Al(iPr-amd)I2 adsorbed on Al-terminated θ-CuAl2(001), iPr-amd: N,N'-diisopropylacetamidinate by rev-vdW-DF2 (remark: some starts fell apart, so it may be short-lived) → d_min(Al–Cu), adsorbate Al to surface Cu 2.58 angstrom, shortest Al(adsorbate)–Al(surface) bond length 2.80 angstrom, d_min(C–Al), adsorbate C to surface Al 2.21 angstrom, d_min(N–Al), adsorbate N to surface Al 1.94 angstrom, d_min(I–Al), adsorbate I to surface Al 2.83 angstrom, d(Al–C) in the adsorbate 2.55 angstrom
non-crystalline InGaZnO₄, Zn atom (neighbours O at 2.02, 2.07, 2.10, 2.10, 2.22 and 2.36 Å; nearest metal Ga at 2.86 Å), pristine structure from quench run 5 by DFT (r2SCAN) (remark: not checked against measurements; a learned potential made the glass) → Zn 1s BE shift (initial state only) vs. mean Zn BE of the defect-free film -0.20 eV
a 5-layer stack of MoS2 in AbA BaB AbA BaB AbA stacking, sites lettered from the bottom, anions in capitals by DFT-LDA (remark: not checked against measurements) → difference in mean electrostatic potential at the atomic sites (layer 2 minus layer 1, counted from the bottom) 12.9 mV, difference in mean electrostatic potential at the atomic sites (layer 3 minus layer 2, counted from the bottom) -0.2 mV, difference in mean electrostatic potential at the atomic sites (layer 4 minus layer 3, counted from the bottom) 0.2 mV, difference in mean electrostatic potential at the atomic sites (layer 5 minus layer 4, counted from the bottom) -12.9 mV
amorphous In-Ga-Zn oxide (In:Ga:Zn = 1:3:6), O atom (neighbours Ga at 1.85 Å (which has 4 O), Zn at 1.97 Å (5 O), Zn at 1.99 Å (4 O), Zn at 2.19 Å (5 O); 2.39 Å from the defect) at interstitial H (charge 0; as H on metal; nearest metals Zn at 1.8 Å, Zn at 2.4 Å, Ga at 2.7 Å, Ga at 2.8 Å and In at 3.3 Å) by LAK on r2SCAN geometries (remark: a learned potential made the glass; the structure isn't a minimum in HSE06; this form is never the stable one in HSE06) → s-like net spin within the atom's PAW radius 0.006 electrons, atomic p spin population (PAW sphere) 0.099 electrons